DFT results

Within optB88-vdW, the (101) surface of Mg2Sc2Ir4B in I4/mmm (18.7 Å film) is found to have a work function φ of 4.3 eV. a hexagonal NiScMg(10-10) slab in P-62m (6.1-Å-thick slab) was studied in MACE-MPA-0 (machine-learned potential), where its E_surf equals 1.2 J/m2. The Ni(Ru) defect in monoclinic Zn2RuLa4 in C2/m (1 out of 4) was studied in DFT-PBEsol, where its substitution energy equals 0.3 eV. Within PBEsol+U, tetragonal U2SiGeO8 in I-4 (remark: doubtful: it includes the strain energy of another functional's geometry) is found to have a formation energy referenced to the I41/a phases of UGeO4 and USiO4 of 8.396 meV/atom. Within PET-MAD-S 1.6 (machine-learned potential), BaRa2Al3Si3H3 in R3 is found to have a Voigt–Reuss–Hill shear modulus of 29.70 GPa, a modulus of elasticity (Hill average) of 73.33 GPa, a frequency of the highest optical mode at Γ in the computed cell of 1293 cm^-1, a formation energy referenced to the P3m1 phases of RaAlSiH and BaAlSiH of -4.982 meV/atom, a Hill-averaged Poisson ratio of 0.234 and a polycrystalline longitudinal sound velocity of 4.293 km s⁻¹. A neutral Ga interstitial in In5GaN4As2 in Cm (24-atom cell, from the pure elements) was studied in r2SCAN+SOC (remark: doubtful: it includes the strain energy of another functional's geometry), where its defect formation energy equals 2.8 eV. tetragonal Fe6SiGe in P4/mmm was studied in TM, where its density of states within about 0.4 eV of the Fermi energy equals 0.839 states/eV per atom, its degree of spin polarisation around E_F equals 4.11 % and its highest spin magnetic moment among all atomic sites equals 2.558 Bohr magnetons. trigonal Hg2Cd2Se3Te in P3m1 was studied in DFT-r2SCAN, where its length of lattice vector a equals 4.429 Å and its lattice constant c equals 14.48 Å. Within DFT (LDA), the (10-10) surface of BaSr in P-3m1 (7.4 Å film) (remark: doubtful: it includes the strain energy of another functional's geometry) is found to have an E_surf of 0.4 J/m2. monoclinic Sn2Cd2P3As in C2 was studied in r2SCAN+rVV10, where its directional harmonic mean hole mass ⟨1/m_h*⟩⁻¹ equals 0.119 m0. Within DFT-r2SCAN, a (110) surface slab of InPd2Zr (about 7 Å thick, with aluminum in place of the outermost indium) is found to have a work function φ of 4.2 eV. Within PET-MAD-S 1.6 (machine-learned potential), monoclinic Al2ScCa2Se6 in C2 is found to have a cell volume per atom of 24 Å^3/atom. Within DFT-HSE06, orthorhombic Au5Pd3 in Cmmm (remark: doubtful: it includes the strain energy of another functional's geometry) is found to have a formation energy from the elements of -0.1 eV per atom. a tetragonal SnIn3(100) slab in I4/mmm (7.0-Å-thick slab) was studied in HISS, where its work function φ equals 4.3 eV. cubic Ca3SbBr3 in Pm-3m was studied in DFT-PBEsol, where its median photon energy hν for optical transitions equals 4.736 eV, its Hill-averaged Poisson ratio equals 0.241, its polycrystalline longitudinal sound velocity equals 4.082 km s⁻¹, its polycrystalline shear wave velocity equals 2.385 km s⁻¹ and its θ_D from the mean sound velocity equals 249.6 K. The Ga(Sn) defect in orthorhombic SnGe2Si5 in Amm2 (1 out of 4) was studied in DFT-HSE06, where its calculated occupied-unoccupied gap equals 0.000 eV. Within LDA+U, a neutral H interstitial in TiSiO4 in F-43m (24-atom cell) is found to have a total spin moment per cell of 1 Bohr magnetons and a highest spin magnetic moment among all atomic sites of 0.925 Bohr magnetons. Within DFT-r2SCAN, the Cu(Ru) defect in rhombohedral Co7RuTa3Ti in R3m (1 out of 4) is found to have a density of states within about 0.4 eV of the Fermi energy of 1.059 states/eV per atom, a degree of spin polarisation around E_F of -6.20 % and a highest spin magnetic moment among all atomic sites of 1.622 Bohr magnetons. Within DFT-HSE06, the Li(Ge) defect in monoclinic Ge2N2O in Cm (1 out of 12) is found to have a length of lattice vector a of 5.818 Å, a cell parameter along the b axis of 9.422 Å, a lattice constant c of 5.177 Å, an avg. dopant–NN distance (4 neighbors) of 1.934 Å and a per-atom volume change ΔV/V_0 of 2.127 %. The Al(Ga) defect in cubic Ga2V3C in P4132 (1 out of 8) was studied in DFT-r2SCAN, where its length of lattice vector a equals 6.607 Å, its avg. dopant–NN distance (12 neighbors) equals 2.681 Å and its per-atom volume change ΔV/V_0 equals 0.144 %. RbMnBr3 in P63/mmc was studied in WC (remark: not the ground state), where its calculated E_g equals 0.9 eV. Within DFT-HSE06, the neutral H(i) defect in rhombohedral Al6GaAs6Sb in R3m (42-atom supercell, elemental reference states) (remark: doubtful: it includes the strain energy of another functional's geometry) is found to have a defect formation energy of 2.3 eV. Within DFT-r2SCAN, the Fe(Si) defect in stannite-type ZnCu2SiTe4 (1 out of 4) is found to have a total spin moment per cell of 4 Bohr magnetons and a highest spin magnetic moment among all atomic sites of 3.511 Bohr magnetons. The neutral V(Nb) defect (site 3 of 3) in tetragonal Nb7Ta in I4/mmm (periodic cell with 32 atoms) was studied in DFT-r2SCAN, where its density of states within about 0.4 eV of the Fermi energy equals 1.325 states/eV per atom.